Relaxed structures from a DFT study of these cases:
- H in place of one Al atom in the top plane of the Al/Rh-terminated RhAl(110) surface; H sits at the side of the vacancy
- H in place of one Al atom 2.2 Å below the Al/Rh-terminated RhAl(110) surface; H sits at the side of the vacancy
- H in place of one Al atom 4.3 Å below the Al/Rh-terminated RhAl(110) surface; H sits at the side of the vacancy

They can include metastable forms, forms that only their symmetry keeps from distorting, and reference structures, such as a clean host or a free molecule. Many lattices were held, and may come from another functional. Learned potentials proposed many of the starting structures, and made any amorphous part.

A slab (35 Al, 1 H and 36 Rh atoms), relaxed in rev-vdW-DF2 with the first 24 atoms held:
72
Lattice="8.9631 0 0 -2.9877 8.4505 0 0 0 24.1" pbc="T T F"
Rh 4.482 0 5.5
Al 1.992 0.704 5.5
Rh -0.498 1.408 5.5
Al 5.975 2.113 5.5
Rh 3.486 2.817 5.5
Al 0.996 3.521 5.5
Rh -1.494 4.225 5.5
Al 4.979 4.929 5.5
Rh 2.49 5.634 5.5
Al 0 6.338 5.5
Rh -2.49 7.042 5.5
Al 3.984 7.746 5.5
Al 0 0 7.613
Rh 6.473 0.704 7.613
Al 3.984 1.408 7.613
Rh 1.494 2.113 7.613
Al -0.996 2.817 7.613
Rh 5.477 3.521 7.613
Al 2.988 4.225 7.613
Rh 0.498 4.929 7.613
Al -1.992 5.634 7.613
Rh 4.482 6.338 7.613
Al 1.992 7.042 7.613
Rh -0.498 7.746 7.613
Rh 4.481 0.001 9.72
Al 1.993 0.704 9.712
Rh -0.498 1.408 9.712
Al 5.975 2.112 9.713
Rh 3.486 2.816 9.722
Al 0.998 3.521 9.714
Rh -1.493 4.226 9.712
Al 4.978 4.928 9.714
Rh 2.489 5.633 9.725
Al 0.002 6.339 9.714
Rh 6.472 7.041 9.714
Al 3.981 7.745 9.714
Rh 6.477 0.708 11.812
Rh 1.492 2.107 11.814
Al -0.994 2.817 11.831
Rh 5.488 3.521 11.813
Rh 0.5 4.931 11.813
Al -1.992 5.635 11.833
Rh 4.478 6.336 11.816
Rh -0.504 7.748 11.813
Al 5.975 8.448 11.835
Al 3.986 1.408 11.856
Al 2.995 4.212 11.859
Al 1.987 7.056 11.859
Rh -0.492 1.412 13.877
Rh 3.493 2.822 13.912
Rh -1.479 4.225 13.881
Rh 2.489 5.633 13.9
Rh 6.467 7.041 13.893
Rh 1.497 8.447 13.912
Al 2.021 0.713 13.992
Al 5.949 2.102 13.983
Al 1.011 3.514 13.953
Al 4.982 4.93 13.963
Al 0.002 6.349 13.953
Al 3.982 7.746 13.964
Rh 6.544 0.718 15.942
Rh 5.553 3.566 15.94
Rh 0.499 4.933 15.945
Rh 1.472 2.099 15.985
Rh 4.457 6.325 15.97
Rh -0.534 7.729 15.987
Al -0.962 2.822 16.107
Al 3.007 4.174 16.099
Al 6.965 5.635 16.125
Al 1.976 7.091 16.099
Al 5.941 8.436 16.113
H 2.59 0.905 16.676

A slab (35 Al, 1 H and 36 Rh atoms), relaxed in rev-vdW-DF2 with the first 24 atoms held:
72
Lattice="8.9631 0 0 -2.9877 8.4505 0 0 0 24.1" pbc="T T F"
Rh 4.482 0 5.5
Al 1.992 0.704 5.5
Rh -0.498 1.408 5.5
Al 5.975 2.113 5.5
Rh 3.486 2.817 5.5
Al 0.996 3.521 5.5
Rh -1.494 4.225 5.5
Al 4.979 4.929 5.5
Rh 2.49 5.634 5.5
Al 0 6.338 5.5
Rh -2.49 7.042 5.5
Al 3.984 7.746 5.5
Al 0 0 7.613
Rh 6.473 0.704 7.613
Al 3.984 1.408 7.613
Rh 1.494 2.113 7.613
Al -0.996 2.817 7.613
Rh 5.477 3.521 7.613
Al 2.988 4.225 7.613
Rh 0.498 4.929 7.613
Al -1.992 5.634 7.613
Rh 4.482 6.338 7.613
Al 1.992 7.042 7.613
Rh -0.498 7.746 7.613
Rh 4.481 -0.001 9.721
Al 1.993 0.704 9.712
Rh -0.497 1.408 9.711
Al 5.976 2.112 9.711
Rh 3.487 2.816 9.72
Al 0.999 3.521 9.714
Rh -1.492 4.227 9.712
Al 4.978 4.928 9.714
Rh 2.49 5.635 9.727
Al 0.002 6.34 9.714
Rh 6.472 7.041 9.714
Al 3.981 7.745 9.714
Al 0 -0.001 11.833
Rh 6.477 0.706 11.811
Rh 1.496 2.108 11.809
Al -0.993 2.815 11.83
Rh 5.49 3.521 11.809
Rh 0.502 4.933 11.812
Al -1.991 5.635 11.836
Rh 4.479 6.335 11.818
Rh -0.506 7.746 11.815
Al 3.987 1.405 11.854
Al 2.996 4.212 11.858
Al 1.985 7.056 11.868
Rh 4.476 0.001 13.924
Rh -0.485 1.41 13.874
Rh 3.492 2.817 13.908
Al 1.002 3.526 13.946
Rh -1.473 4.227 13.882
Rh 2.489 5.626 13.907
Rh 6.457 7.04 13.894
Al 2.02 0.715 13.994
Al 5.949 2.1 13.972
Al 4.983 4.924 13.963
Al -0.003 6.349 13.97
Al 3.978 7.746 13.963
Rh 6.526 0.716 15.933
Rh 5.566 3.56 15.938
Rh 1.409 2.136 15.958
Rh 0.512 4.942 15.957
Rh 4.444 6.306 15.972
Rh -0.57 7.718 15.959
Al -0.967 2.823 16.106
Al 3.013 4.123 16.106
Al 6.968 5.641 16.115
Al 1.973 7.093 16.087
Al 5.935 8.444 16.114
H 2.366 2.7 17.22

A slab (35 Al, 1 H and 36 Rh atoms), relaxed in rev-vdW-DF2 with the first 24 atoms held:
72
Lattice="8.9631 0 0 -2.9877 8.4505 0 0 0 24.1" pbc="T T F"
Rh 4.482 0 5.5
Al 1.992 0.704 5.5
Rh -0.498 1.408 5.5
Al 5.975 2.113 5.5
Rh 3.486 2.817 5.5
Al 0.996 3.521 5.5
Rh -1.494 4.225 5.5
Al 4.979 4.929 5.5
Rh 2.49 5.634 5.5
Al 0 6.338 5.5
Rh -2.49 7.042 5.5
Al 3.984 7.746 5.5
Al 0 0 7.613
Rh 6.473 0.704 7.613
Al 3.984 1.408 7.613
Rh 1.494 2.113 7.613
Al -0.996 2.817 7.613
Rh 5.477 3.521 7.613
Al 2.988 4.225 7.613
Rh 0.498 4.929 7.613
Al -1.992 5.634 7.613
Rh 4.482 6.338 7.613
Al 1.992 7.042 7.613
Rh -0.498 7.746 7.613
Rh 4.491 0 9.709
Al 1.997 0.691 9.729
Rh -0.495 1.409 9.713
Al 5.975 2.112 9.715
Rh 3.483 2.816 9.713
Al 0.991 3.534 9.728
Rh 7.459 4.225 9.709
Al 4.979 4.929 9.716
Rh 2.496 5.64 9.708
Al 0 6.338 9.721
Rh 6.467 7.036 9.708
Al 3.984 7.747 9.716
Rh 6.479 0.702 11.811
Al 3.985 1.401 11.834
Rh 1.494 2.113 11.81
Al -0.998 2.825 11.834
Rh 5.472 3.524 11.811
Al 2.979 4.233 11.834
Rh 0.497 4.926 11.8
Rh 4.482 6.338 11.806
Rh -0.497 7.75 11.8
Al -2.979 8.443 11.835
Al -1.956 5.648 11.869
Al 1.956 7.029 11.869
Rh 4.496 0.012 13.89
Al 2.006 0.674 13.919
Rh -0.491 1.411 13.886
Rh 3.479 2.815 13.887
Al 0.983 3.553 13.919
Rh 7.455 4.214 13.889
Rh 2.498 5.634 13.891
Rh 6.466 7.043 13.892
Al 5.976 2.113 13.952
Al 4.962 4.938 13.956
Al 4.001 7.739 13.956
H -0.009 6.333 14.971
Rh 1.494 2.113 15.929
Rh 0.486 4.953 15.882
Rh -0.49 7.724 15.883
Rh 6.492 0.713 15.958
Rh 5.458 3.513 15.959
Rh 4.481 6.338 15.976
Al 3.981 1.393 16.097
Al -0.993 2.832 16.097
Al 2.973 4.23 16.099
Al 6.954 5.622 16.073
Al 2.006 7.054 16.07
Al -2.974 8.447 16.101

A slab (35 Al, 1 H and 36 Rh atoms), relaxed in rev-vdW-DF2 with the first 24 atoms held:
72
Lattice="8.9631 0 0 -2.9877 8.4505 0 0 0 24.1" pbc="T T F"
Rh 4.482 0 5.5
Al 1.992 0.704 5.5
Rh -0.498 1.408 5.5
Al 5.975 2.113 5.5
Rh 3.486 2.817 5.5
Al 0.996 3.521 5.5
Rh -1.494 4.225 5.5
Al 4.979 4.929 5.5
Rh 2.49 5.634 5.5
Al 0 6.338 5.5
Rh -2.49 7.042 5.5
Al 3.984 7.746 5.5
Al 0 0 7.613
Rh 6.473 0.704 7.613
Al 3.984 1.408 7.613
Rh 1.494 2.113 7.613
Al -0.996 2.817 7.613
Rh 5.477 3.521 7.613
Al 2.988 4.225 7.613
Rh 0.498 4.929 7.613
Al -1.992 5.634 7.613
Rh 4.482 6.338 7.613
Al 1.992 7.042 7.613
Rh -0.498 7.746 7.613
Rh 4.482 0 9.706
Al 1.992 0.713 9.713
Rh 8.46 1.411 9.701
Al 5.966 2.119 9.713
Rh 3.486 2.811 9.693
Rh -1.494 4.226 9.694
Rh 2.49 5.64 9.693
Al 0.01 6.332 9.712
Rh -2.484 7.04 9.701
Al 3.984 7.738 9.713
Al 1.036 3.537 9.751
Al 4.94 4.915 9.751
Al 0 0 11.82
Rh 6.468 0.703 11.803
Al 3.968 1.446 11.793
Rh 1.475 2.098 11.806
Al 7.954 2.825 11.821
Rh 5.495 3.52 11.807
Rh 0.482 4.932 11.807
Al -1.977 5.626 11.821
Rh 4.501 6.354 11.806
Al 2.008 7.006 11.793
Rh -0.491 7.748 11.803
H 2.971 4.22 12.9
Rh 3.481 2.828 13.821
Rh 2.496 5.624 13.821
Rh 4.482 0 13.864
Al 1.992 0.71 13.931
Rh 8.453 1.406 13.887
Al 5.969 2.115 13.935
Al 0.99 3.518 13.917
Rh -1.493 4.226 13.901
Al 4.986 4.932 13.915
Al 0.007 6.336 13.934
Rh -2.477 7.045 13.888
Al 3.984 7.742 13.932
Rh 6.468 0.701 15.936
Rh 1.491 2.117 15.93
Rh 5.472 3.527 15.933
Rh 0.504 4.925 15.934
Rh 4.486 6.335 15.929
Rh -0.491 7.751 15.936
Al 0.001 0 16.113
Al 3.979 1.422 16.081
Al 7.964 2.815 16.113
Al 2.987 4.225 16.094
Al -1.987 5.637 16.113
Al 1.998 7.03 16.081

A slab (35 Al, 1 H and 36 Rh atoms), relaxed in rev-vdW-DF2 with the first 24 atoms held:
72
Lattice="8.9631 0 0 -2.9877 8.4505 0 0 0 24.1" pbc="T T F"
Rh 4.482 0 5.5
Al 1.992 0.704 5.5
Rh -0.498 1.408 5.5
Al 5.975 2.113 5.5
Rh 3.486 2.817 5.5
Al 0.996 3.521 5.5
Rh -1.494 4.225 5.5
Al 4.979 4.929 5.5
Rh 2.49 5.634 5.5
Al 0 6.338 5.5
Rh -2.49 7.042 5.5
Al 3.984 7.746 5.5
Al 0 0 7.613
Rh 6.473 0.704 7.613
Al 3.984 1.408 7.613
Rh 1.494 2.113 7.613
Al -0.996 2.817 7.613
Rh 5.477 3.521 7.613
Al 2.988 4.225 7.613
Rh 0.498 4.929 7.613
Al -1.992 5.634 7.613
Rh 4.482 6.338 7.613
Al 1.992 7.042 7.613
Rh -0.498 7.746 7.613
Rh 4.481 0.002 9.711
Al 1.992 0.715 9.714
Rh 8.459 1.411 9.701
Al 5.967 2.117 9.714
Rh 3.489 2.81 9.694
Rh -1.492 4.225 9.693
Al 4.948 4.905 9.73
Rh 2.491 5.643 9.689
Al 0.009 6.331 9.712
Rh 6.469 7.039 9.716
Al 3.98 7.74 9.71
Al 1.039 3.537 9.752
Al 0.006 0.013 11.824
Rh 6.471 0.696 11.805
Al 3.962 1.463 11.811
Rh 1.481 2.105 11.806
Al 7.956 2.823 11.821
Rh 5.494 3.521 11.807
Rh 0.485 4.928 11.806
Al -1.968 5.621 11.823
Rh 4.483 6.308 11.794
Al 1.991 7.012 11.798
Rh -0.493 7.75 11.802
H 3.453 5.019 12.496
Rh 2.503 5.595 13.834
Al 1.995 0.715 13.93
Rh 8.454 1.406 13.886
Al 5.968 2.119 13.94
Rh 3.488 2.819 13.871
Al 1.022 3.516 13.899
Rh -1.483 4.222 13.901
Al 0.011 6.335 13.928
Rh -2.482 7.04 13.878
Al 3.986 7.739 13.938
Rh 1.501 8.444 13.857
Al 5.004 4.913 13.952
Rh 6.471 0.7 15.937
Rh 1.486 2.118 15.934
Rh 0.525 4.933 15.921
Rh 4.497 6.337 15.938
Rh -0.488 7.751 15.928
Al 3.978 1.43 16.047
Rh 5.493 3.526 15.956
Al 0.006 0.001 16.109
Al -0.988 2.818 16.11
Al 3 4.222 16.092
Al -1.971 5.638 16.116
Al 2.005 7.038 16.079
